Calculated properties

1. Cd₃HgSeTe₃ in Pmm2, orthorhombic: PET-OMAD-S (machine-learned potential) formation energy -0.4 eV per atom
2. Cs₂K₃NaH₄F₂ in C2, monoclinic, +1.5% (001) biaxial strain: LDA theoretical smallest direct gap 2.834 eV
3. MgCdZn₂S₄ in P3m1, trigonal: PBEsol long-wavelength refractive index (mean over directions) 2.365
4. ScAgGa in Imm2, orthorhombic: WC theoretical band gap 0.0 eV
5. NbMo₅PtIr in Pmm2, orthorhombic: PBEsol (remark: without LO-TO splitting) highest zone-center phonon frequency 317 cm⁻¹
6. Rb₂MgCdF₆ in Fm3̄m, cubic, (001)-plane biaxial strain: +2.25%, cell clamped out of plane: r²SCAN static dielectric constant 8
7. WPtS₃Se in Cm, monoclinic: r2SCAN+rVV10 density of states within about 0.2 eV of the Fermi level 0.502 states/eV per atom
8. Cs₂ZrCl₄Br₂ in C2/m, monoclinic: vdW-DF2 lowest optical phonon at the zone centre (negative if imaginary) 36.34 cm⁻¹
9. Mn₃Co in Pm3̄m, cubic, keeping the Mn₃Ir lattice: LDA net magnetic moment 0.0 μB per atom
10. K₂Li₂SSe in P4mm, tetragonal: r²SCAN lattice constant a 4.403 Å, lattice constant c 7.099 Å, density 2.451 g/cm³, mean distance to the nearest neighbour 2.796 Å, mean distance from Li to its 4 nearest neighbours 2.583 Å
11. Y2Sc2Se3S in Pm: PBEsol lowest optical phonon at the zone centre (negative if imaginary) 95.47 cm⁻¹
12. TaSn₃S₄Se₄ in P3m1, trigonal: SCAN+rVV10 formation energy -0.5 eV per atom